Simulation summary

[HSE06] Si dangling bond (backed by three Si) near the interface of HfO2/nitrided SiO2 on Si(001), interface 1 (SiO2 on the upper Si(001) face), 1.1 Å into the Si (remark: one site in one model): M_tot (spin) for charge state +1 = 0.00 μB, d_min of the Si atom (bond to Si, q = +1) = 2.25 angstrom, IAO-based partial atomic charge on Si at total charge +1 = 0.24 e
[HSE06] O vacancy with added N near the amorphous HfO2/amorphous In2O3 interface, 0.0 Å into the a-HfO2 from interface 1 (remark: one site in one model): M_tot (spin) for charge state +4 = 1 μB, nearest-neighbour distance of the N atom (N–O), q = +4 = 1.295 angstrom, IAO-based partial atomic charge on N at total charge +4 = 0.10 e, largest atomic Hirshfeld spin population, on N, charge state +4 = 0.48 μB
[HSE06] Zr-for-Mo substitution in a freestanding 2H-phase MoS2 monolayer (remark: the spin is unsure; may be a broken-symmetry spin state; such sites, shapes and spins missed their lab check): total magnetic moment (spin only) in charge state +1 = 1 μB, total magnetic moment (spin only) in charge state 0 = 0.0 μB
[HSE06] V_O defect in the interface region of a-HfO2 on a-Al2O3, site in the amorphous HfO2 film, 0.5 Å off interface 2, bonds to 1 aluminum and 3 hafnium (remark: one site in one model): M_tot (spin) for charge state -2 = 0.00 μB, shortest distance between neighbouring atoms across the vacancy, Al-Hf, charge state -2 = 2.94 angstrom
[r2SCAN+rVV10] free-standing monolayer h-BN with a six-atom hole (one ring) whose 6 rim atoms each carry one H, in a periodic sheet of 72 atoms: total spin magnetic moment = 0.00 μB, radius of the widest straight channel through the sheet (to the nuclei) = 1.72 Å, out-of-plane buckling = 0.01 Å, largest displacement of an atom as the defect relaxes = 0.17 Å
[HSE06] C substituting for Se in free-standing monolayer 1T-ZrSe2 (remark: such sites, shapes and spins missed their lab check): total magnetic moment (spin only) in charge state 0 = 0.0 μB, nearest-neighbor C–Se distance in charge state 0 = 2.03 angstrom, Bader charge of the C atom in charge state 0 = -1.45 e, total magnetic moment (spin only) in charge state -2 = 0.0 μB, nearest-neighbor C–Zr distance in charge state -2 = 2.07 angstrom, Bader charge of the C atom in charge state -2 = -1.67 e
[HSE06] dangling bond of Si3≡C• type near the SiO2/4H-SiC(11-20) interface, Δz = 0.9 Å into 4H-SiC from interface 1 (remark: one site in one model): M_tot (spin) for charge state -1 = 0.00 μB, nearest-neighbour distance of the C atom (C–Si), q = -1 = 1.764 angstrom, IAO-based partial atomic charge on C at total charge -1 = -1.22 e
[HSE06] As dangling-bond defect (two As–Ga back bonds, one As–In) after H addition, in the interfacial region of Al2O3 on In0.5Ga0.5As(110), 1.0 Å into the In0.5Ga0.5As from interface 2, lower (110) face of In0.5Ga0.5As against Al2O3 (remark: one site in one model): M_tot (spin) for charge state -1 = 1 μB, largest atomic Hirshfeld spin population, on Ga, charge state -1 = 0.33 μB
[HSE06+D3(BJ)] V_S near the a-SiO2/1L-MoS2 interface, distance 1.5 Å from interface 2 into the MoS2 monolayer, site bonded to 3 Mo atoms (remark: one site in one model): M_tot (spin) for charge state -2 = 2 μB, closest Mo–Mo distance across the vacancy at charge -2 = 3.15 angstrom, largest atomic Hirshfeld spin population, on Mo, charge state -2 = 0.68 μB
[HSE06] an O vacancy near the interface of amorphous Al2O3 on amorphous In3GaZn2O8, 5.2 Å into the amorphous Al2O3 from interface 2, at a site bonded to 3 Al (remark: one site in one model): M_tot (spin) for charge state 0 = 0.00 μB, closest Al–Al distance across the vacancy at charge 0 = 2.66 angstrom
[HSE06] N dangling bond (backed by two Si and one Al) with Se in place of the N near the interface of Si3N4 on the polar faces of Al0.25Ga0.75N, 1.1 Å into the amorphous Si3N4 from interface 1, the metal face, (0001), of Al0.25Ga0.75N against Si3N4 (remark: one site in one model): M_tot (spin) for charge state 0 = 0.00 μB, nearest-neighbour distance of the Se atom (Se–Si), q = 0 = 2.267 angstrom, IAO-based partial atomic charge on Se at total charge 0 = -0.14 e
[HSE06] an In vacancy with added 2 H near the interface of amorphous HfO2 on amorphous In3GaZn2O8, 3.2 Å into the amorphous In3GaZn2O8 from interface 1 (remark: one site in one model): M_tot (spin) for charge state 0 = 1 μB, largest atomic Hirshfeld spin population, on O, charge state 0 = 0.72 μB
[HSE06] an O vacancy with added 2 F near the interface of amorphous Al2O3 on amorphous InGaZn4O7, 0.7 Å into the amorphous Al2O3 from interface 1 (remark: one site in one model): M_tot (spin) for charge state 0 = 0.00 μB
[HSE06] antimony atom replacing gallium in a free-standing GaSe monolayer (remark: such sites, shapes and spins missed their lab check): total magnetic moment (spin only) in charge state +2 = 0.0 μB, nearest-neighbor Sb–Se distance in charge state +2 = 2.55 angstrom, Bader charge of the Sb atom in charge state +2 = 0.82 e, total magnetic moment (spin only) in charge state +1 = 1 μB, nearest-neighbor Sb–Se distance in charge state +1 = 2.58 angstrom, Bader charge of the Sb atom in charge state +1 = 0.65 e
[HSE06] O vacancy with added N near the amorphous HfO2/amorphous InGa3Zn2O8 interface, 2.5 Å into the a-InGa3Zn2O8 from interface 1 (remark: one site in one model; its depth differs with its charge): M_tot (spin) for charge state +4 = 1 μB, nearest-neighbour distance of the N atom (N–O), q = +4 = 1.293 angstrom, IAO-based partial atomic charge on N at total charge +4 = 0.15 e, largest atomic Hirshfeld spin population, on N, charge state +4 = 0.52 μB
[HSE06] vacant O site with chlorine introduced, located close to where amorphous Al2O3 meets the (001) face of bixbyite In2O3, 1.2 Å into the a-Al2O3 from interface 1 (remark: one site in one model): M_tot (spin) for charge state +1 = 0.00 μB, nearest-neighbour distance of the Cl atom (Cl–Al), q = +1 = 2.211 angstrom, IAO-based partial atomic charge on Cl at total charge +1 = -0.17 e